amorphous Si3N4 (NH2: 4.3 nm⁻², NH: 4.3 nm⁻²), N atom (bonded to 2 C and Mo, and to Si of the surface) of intact adsorbed Mo(NMe2)4, adsorbate coverage of 0.86 per nm² by PBEsol ΔSCF on r2SCAN+rVV10 geometries (remark: its lab check passed, but had no case like this; one small patch, and a learned potential made the glass; the surface is metastable, as it has a lower form; partly dissociated, with a bond stretched by over 18%; a bond of the surface opens) => EB(N 1s) (adsorbate-free surface E_vac = 0, calibrated to one experimental line) 403.62 eV, N 1s CLS relative to the substrate component 2.45 eV
peroxo defect of charge +2 arising from hole self-trapping in noncrystalline In-Zn oxide (In:Zn molar ratio 2:1), Fermi level at the conduction band minimum, against the perfect film by HISS (remark: a learned potential made the glass; not checked against measurements, and a related check on crystals missed) => standard deviation over sites at the top of the valence band of the formation energy (charge +2) 0.25 eV
clean Ru(0001), bis(cyclopentadienyl)ruthenium adsorbed on a full inhibitor layer of (dimethylamino)trimethylsilane (bound by SiMe3(NMe2) → SiC5H14N* + ½ H2; 1.9 per nm²), cell footprint 1.57 nm² by r2SCAN+rVV10 => nearest molecule-to-inhibitor H-H distance 2.08 angstrom, vertical distance of the precursor's Ru above the undisturbed layer's highest heavy atom 2.5 angstrom, net molecular charge in the adsorbed state (Bader partitioning) 0.00 e
polar orthorhombic (Pca21) Hf0.5Zr0.5O2 with Te on 6.25% of the cation sites, fully relaxed, single Hf15Zr15Te2O64 SQS by r2SCAN+rVV10 => mean static dielectric constant at fixed strain 23.9, ε11^S (static, a = long axis) 22.0, constant-strain static dielectric constant, b-axis component 25.8, static relative permittivity εr along the polar c-axis at constant strain 24.0
metathesis reaction WF6 + Al(CH3)2Cl → WClF5 + Al(CH3)2F in the gas phase by ωB97X-D3(BJ) => change in entropy from reactants to products at 298 K and 1 bar 16.8 J/(mol K), ΔZPE_rxn -0.8 kJ/mol
anatase TiO2 in I4_1/amd, potassium interstitial (K(i)) by DFT-r2SCAN => d_min(K–O), q = +1 2.28 angstrom
amorphous In-Ga-Zn-O (In:Ga:Zn = 3:2:1), In atom (bonded to 5 O; 2.34 Å from the defect) at an O vacancy (charge +2; the missing O was bonded to 2 In and 1 Zn; nearest metals In at 2.3 Å, In at 2.6 Å, Zn at 2.8 Å, Ga at 2.9 Å and Ga at 3.4 Å) by DFT-r2SCAN (remark: not checked against measurements; a learned potential made the glass; without the cell's charged background, about 0.2 eV higher per unit of positive charge; with the core hole its sign may differ) => initial-state In 1s core-level binding energy shift relative to the In average in the defect-free film 0.92 eV, initial-state contribution to the In 1s binding energy shift, referenced to the same atom with no defect present 0.42 eV
Mo(C6H6)(CO)3* dissociation into Mo(CO)3* and C6H6* on O-precovered Mo(110) (11.4 O/nm²), 1.75 nm² of surface per periodic cell by rev-vdW-DF2 (remark: this method missed its lab check on clean surfaces' barriers; the layer rearranges into a higher form than its reference, and a lower one may exist; the layer has a lower arrangement that the search missed; the surface itself rearranges; only an estimate, as no saddle converged) => forward barrier Ea,fwd, referenced to the adsorbed reactant 2.55 eV, activation barrier for the back reaction starting from separately adsorbed products 2.21 eV
HCl/β-Ga2O3(010) (reconstructed, initially bare, HCl coverage 5.1 nm⁻²), simulation cell with a 1.37 nm² cross-section parallel to the surface by r2SCAN+rVV10 (remark: a rebuilt layer, which a real surface needn't reach; from a provisional projection) => average ICOHP of the Cl-Ga bonds for added Cl coordinated to 1 Ga -6.58 eV, mean Cl-Ga bond order (ICOBI) for added Cl bonded to 1 Ga 0.82
SiO2 on 4H-SiC(11-20), interstitial C (charge -2; 6.5 Å into the 4H-SiC from the interface; nearest its centre are C at 0.0 Å, C at 1.5 Å and Si at 1.7 Å) in a stack by PBEsol on HSE06 geometries (remark: atoms' shifts narrowly missed their lab check; one small model of the interface) => initial-state C 1s core-electron binding energy shift (ΔCEBE) induced by the defect on one atom lying 2.7 Å from its centre, the lower in value of 2 classes at that radius -1.11 eV, defect-induced initial-state C 1s binding-energy shift for one atom 2.7 Å from the defect center (higher-valued of 2 site types at that distance) -1.04 eV, initial-state Si 2p BE with the defect minus that without it, for one atom 2.9 Å from the defect center -1.07 eV, initial-state C 1s BE with the defect minus that without it, for one atom 2.9 Å from the defect center -0.86 eV, initial-state C 1s BE with the defect minus that without it, for one atom 3.0 Å from the defect center -0.81 eV, initial-state C 1s BE with the defect minus that without it, for one atom 3.1 Å from the defect center -0.61 eV
a regular O atom near the interface of amorphous Al2O3 on β-Ga2O3(-201), 3.1 Å into the amorphous Al2O3 from interface 1, total charge +1, reaction: O-H → H on another O, sought towards the channel's middle by DFT-HSE06 (remark: one path at one site in one model; not checked against measurements) => ETS − EIS 0.21 eV, reverse activation energy 0.28 eV, total-energy change from initial to final state -0.07 eV
gas-phase reaction CH2CHCCH → CH2CCCH + H by a collision-limit estimate on CCSD(T)//PBE0-D3(BJ) with Lindemann falloff (remark: not checked against measurements) => log10 of the upper-bound first-order rate constant (s⁻¹) at 300 °C under 100 Pa of N2 -21.5